{"formula": "amorphous InGaZnO4 of low density (5.53 g/cm³)", "case": "In atom (neighbours O at 2.05, 2.07, 2.18, 2.19 and 2.32 Å; nearest metal Ga at 3.22 Å; 7.83 Å from the defect) at an O vacancy (charge +1; the missing O was bonded to 1 Ga and 2 Zn; nearest metals Ga at 1.8 Å, Zn at 1.9 Å, Zn at 2.2 Å, Zn at 3.2 Å and Zn at 3.5 Å)", "xc": "HSE06 on r2SCAN geometries", "remark": "not checked against measurements; a learned potential made the glass; this method's Ga and In couplings were 30 to 70% too small in two measured radicals; the isotropic part lacks core polarization; this form is never the stable one in HSE06", "a_iso(¹¹⁵In) [MHz]": 156, "smallest-magnitude principal value of the ¹¹⁵In hyperfine tensor [MHz]": 153, "¹¹⁵In A-tensor principal value (middle by absolute value) [MHz]": 153, "largest-magnitude principal value of the ¹¹⁵In hyperfine tensor [MHz]": 162}
{"formula": "amorphous In-Zn mixed oxide with a molar In-to-Zn ratio of 2:1", "case": "In atom (neighbours O at 2.07, 2.13, 2.21 and 2.22 Å; nearest metal Zn at 3.24 Å; 2.04 Å from the defect) with the most spin in its sphere at an O vacancy (charge +1; the missing O was bonded to 4 In; nearest metals In at 2.0 Å, In at 2.3 Å, In at 2.4 Å, In at 2.8 Å and Zn at 3.7 Å)", "xc": "LAK on r2SCAN geometries", "remark": "not checked against measurements; a learned potential made the glass; the structure isn't a minimum in HSE06; it may ionize in a larger cell; the isotropic part lacks core polarization; this form is never the stable one in HSE06", "a_iso(¹¹⁵In) [MHz]": 4060, "smallest-magnitude principal value of the ¹¹⁵In hyperfine tensor [MHz]": 3958, "¹¹⁵In A-tensor principal value (middle by absolute value) [MHz]": 3960, "largest-magnitude principal value of the ¹¹⁵In hyperfine tensor [MHz]": 4261}
{"formula": "amorphous In-Zn mixed oxide with a molar In-to-Zn ratio of 5:1", "case": "In atom (neighbours O at 2.06, 2.10, 2.12, 2.27 and 2.42 Å; nearest metal In at 3.24 Å; 2.0 Å from the defect) at an O vacancy (charge +1; the missing O was bonded to 3 In; nearest metals In at 1.9 Å, In at 2.0 Å, In at 2.1 Å, In at 3.5 Å and In at 3.8 Å)", "xc": "LAK on r2SCAN geometries", "remark": "not checked against measurements; a learned potential made the glass; it may ionize in a larger cell; the isotropic part lacks core polarization; this form is never the stable one in HSE06", "a_iso(¹¹⁵In) [MHz]": 901, "smallest-magnitude principal value of the ¹¹⁵In hyperfine tensor [MHz]": 865, "¹¹⁵In A-tensor principal value (middle by absolute value) [MHz]": 868, "largest-magnitude principal value of the ¹¹⁵In hyperfine tensor [MHz]": 970}
{"formula": "amorphous mixed oxide of indium, gallium and zinc in the atomic proportions 3:2:1", "case": "In atom (neighbours O at 2.05, 2.05, 2.10, 2.10 and 2.50 Å; nearest metal Ga at 3.00 Å; 3.97 Å from the defect) at an O vacancy (charge +1; the missing O was bonded to 3 In and 1 Ga; nearest metals Ga at 1.5 Å, In at 1.9 Å, In at 2.3 Å, In at 2.9 Å and Ga at 3.7 Å)", "xc": "HSE06 on r2SCAN geometries", "remark": "not checked against measurements; a learned potential made the glass; this method's Ga and In couplings were 30 to 70% too small in two measured radicals; the isotropic part lacks core polarization; this form is never the stable one in HSE06", "a_iso(¹¹⁵In) [MHz]": 85.0, "smallest-magnitude principal value of the ¹¹⁵In hyperfine tensor [MHz]": 81.0, "¹¹⁵In A-tensor principal value (middle by absolute value) [MHz]": 82.0, "largest-magnitude principal value of the ¹¹⁵In hyperfine tensor [MHz]": 93.0}
{"formula": "amorphous In-Ga-Zn oxide (In:Ga:Zn = 2:1:1)", "case": "In atom (neighbours O at 2.11, 2.14, 2.17, 2.23, 2.24 and 2.33 Å; nearest metal Ga at 3.21 Å; 4.48 Å from the defect) at an O vacancy (charge +1; the missing O was bonded to 3 In and 1 Ga; nearest metals In at 1.9 Å, Ga at 2.2 Å, In at 2.7 Å, In at 3.4 Å and In at 3.6 Å)", "xc": "LAK on r2SCAN geometries", "remark": "not checked against measurements; a learned potential made the glass; the isotropic part lacks core polarization; this form is never the stable one in HSE06", "a_iso(¹¹⁵In) [MHz]": 31.7, "smallest-magnitude principal value of the ¹¹⁵In hyperfine tensor [MHz]": 30.0, "¹¹⁵In A-tensor principal value (middle by absolute value) [MHz]": 30.5, "largest-magnitude principal value of the ¹¹⁵In hyperfine tensor [MHz]": 34.6}
{"formula": "amorphous In-Zn mixed oxide with a molar In-to-Zn ratio of 1:2", "case": "In atom (neighbours O at 2.08, 2.08, 2.09, 2.15 and 2.35 Å; nearest metal Zn at 3.10 Å; 4.42 Å from the defect) at an O vacancy (charge +1; the missing O was bonded to 4 In; nearest metals In at 1.9 Å, In at 2.1 Å, In at 2.5 Å, Zn at 2.9 Å and In at 2.9 Å)", "xc": "LAK on r2SCAN geometries", "remark": "not checked against measurements; a learned potential made the glass; it may ionize in a larger cell; the isotropic part lacks core polarization; this form is never the stable one in HSE06", "a_iso(¹¹⁵In) [MHz]": 31.1, "smallest-magnitude principal value of the ¹¹⁵In hyperfine tensor [MHz]": 30.4, "¹¹⁵In A-tensor principal value (middle by absolute value) [MHz]": 30.8, "largest-magnitude principal value of the ¹¹⁵In hyperfine tensor [MHz]": 32.2}
{"formula": "amorphous mixed oxide of indium, gallium and zinc in the atomic proportions 3:1:2", "case": "In atom (neighbours O at 2.05, 2.06, 2.10 and 2.15 Å; nearest metal Zn at 3.22 Å; 5.03 Å from the defect) at an O vacancy (charge +1; the missing O was bonded to 2 In and 1 Ga; nearest metals In at 1.9 Å, In at 2.1 Å, Ga at 2.3 Å, In at 3.3 Å and In at 3.7 Å)", "xc": "LAK on r2SCAN geometries", "remark": "not checked against measurements; a learned potential made the glass; it may ionize in a larger cell; the isotropic part lacks core polarization; this form is never the stable one in HSE06", "a_iso(¹¹⁵In) [MHz]": 56.9, "smallest-magnitude principal value of the ¹¹⁵In hyperfine tensor [MHz]": 55.8, "¹¹⁵In A-tensor principal value (middle by absolute value) [MHz]": 56.1, "largest-magnitude principal value of the ¹¹⁵In hyperfine tensor [MHz]": 58.7}
{"formula": "amorphous mixed oxide of indium, gallium and zinc in the atomic proportions 2:3:1", "case": "In atom (neighbours O at 2.08, 2.16, 2.20, 2.28 and 2.31 Å; nearest metal Ga at 3.01 Å; 2.01 Å from the defect) at an O vacancy (charge +1; the missing O was bonded to 2 In and 2 Ga; nearest metals Ga at 1.9 Å, In at 2.0 Å, In at 2.6 Å, Ga at 2.7 Å and Zn at 3.0 Å)", "xc": "LAK on r2SCAN geometries", "remark": "not checked against measurements; a learned potential made the glass; the isotropic part lacks core polarization; this form is never the stable one in HSE06", "a_iso(¹¹⁵In) [MHz]": 1256, "smallest-magnitude principal value of the ¹¹⁵In hyperfine tensor [MHz]": 1203, "¹¹⁵In A-tensor principal value (middle by absolute value) [MHz]": 1205, "largest-magnitude principal value of the ¹¹⁵In hyperfine tensor [MHz]": 1361}
{"formula": "amorphous mixed oxide of indium, gallium and zinc in the atomic proportions 1:1:4", "case": "In atom (neighbours O at 2.09, 2.10, 2.11, 2.16 and 2.22 Å; nearest metal Zn at 2.98 Å; 4.83 Å from the defect) at an O vacancy (charge +1; the missing O was bonded to 1 Ga and 2 Zn; nearest metals Ga at 1.8 Å, Zn at 2.0 Å, Zn at 2.3 Å, Zn at 3.1 Å and Zn at 3.1 Å)", "xc": "HSE06 on r2SCAN geometries", "remark": "not checked against measurements; a learned potential made the glass; this method's Ga and In couplings were 30 to 70% too small in two measured radicals; the isotropic part lacks core polarization; this form is never the stable one in HSE06", "a_iso(¹¹⁵In) [MHz]": 98.0, "smallest-magnitude principal value of the ¹¹⁵In hyperfine tensor [MHz]": 95.0, "¹¹⁵In A-tensor principal value (middle by absolute value) [MHz]": 96.0, "largest-magnitude principal value of the ¹¹⁵In hyperfine tensor [MHz]": 104}
{"formula": "a-In2O3", "case": "In atom (neighbours O at 2.07, 2.12, 2.17, 2.19 and 2.20 Å; nearest metal In at 3.19 Å; 3.43 Å from the defect) at an O vacancy (charge +1; the missing O was bonded to 4 In; nearest metals In at 2.0 Å, In at 2.2 Å, In at 2.3 Å, In at 2.7 Å and In at 3.4 Å)", "xc": "LAK on r2SCAN geometries", "remark": "not checked against measurements; a learned potential made the glass; it may ionize in a larger cell; the isotropic part lacks core polarization; this form is never the stable one in HSE06", "a_iso(¹¹⁵In) [MHz]": 100, "smallest-magnitude principal value of the ¹¹⁵In hyperfine tensor [MHz]": 99.0, "¹¹⁵In A-tensor principal value (middle by absolute value) [MHz]": 100, "largest-magnitude principal value of the ¹¹⁵In hyperfine tensor [MHz]": 101}
{"formula": "amorphous mixed oxide of indium, gallium and zinc in the atomic proportions 5:1:6", "case": "In atom (neighbours O at 2.07, 2.09, 2.13, 2.21 and 2.39 Å; nearest metal In at 3.27 Å; 2.24 Å from the defect) at an O vacancy (charge +1; the missing O was bonded to 4 In; nearest metals In at 1.7 Å, In at 2.2 Å, In at 2.3 Å, In at 2.4 Å and Zn at 3.7 Å)", "xc": "r2SCAN", "remark": "not checked against measurements; a learned potential made the glass; it may ionize in a larger cell; this method's Ga and In couplings were 30 to 70% too small in two measured radicals; the isotropic part lacks core polarization; this form is never the stable one in HSE06", "a_iso(¹¹⁵In) [MHz]": 401, "smallest-magnitude principal value of the ¹¹⁵In hyperfine tensor [MHz]": 395, "¹¹⁵In A-tensor principal value (middle by absolute value) [MHz]": 396, "largest-magnitude principal value of the ¹¹⁵In hyperfine tensor [MHz]": 413}
{"formula": "amorphous In-Zn mixed oxide with a molar In-to-Zn ratio of 1:3", "case": "In atom (neighbours O at 2.06, 2.10, 2.12, 2.21 and 2.27 Å; nearest metal Zn at 3.09 Å; 4.78 Å from the defect) at an O vacancy (charge +1; the missing O was bonded to 1 In and 3 Zn; nearest metals In at 1.9 Å, Zn at 2.2 Å, Zn at 2.5 Å, Zn at 2.5 Å and In at 3.3 Å)", "xc": "LAK on r2SCAN geometries", "remark": "not checked against measurements; a learned potential made the glass; it may ionize in a larger cell; the isotropic part lacks core polarization; this form is never the stable one in HSE06", "a_iso(¹¹⁵In) [MHz]": 171, "smallest-magnitude principal value of the ¹¹⁵In hyperfine tensor [MHz]": 168, "¹¹⁵In A-tensor principal value (middle by absolute value) [MHz]": 169, "largest-magnitude principal value of the ¹¹⁵In hyperfine tensor [MHz]": 175}